DFT results

## dicobalt hexacarbonyl tert-butylacetylene adsorbed on α-cristobalite SiO2(101) with 4.9 single silanols per nm², adsorbed without dissociation, 0.61/nm²
r2SCAN+rVV10 results
O-H(surf)···O hydrogen bond length (shortest, H···O): 2.23 Å
largest change in d(Co–C) from the free to the adsorbed molecule: 0.012 Å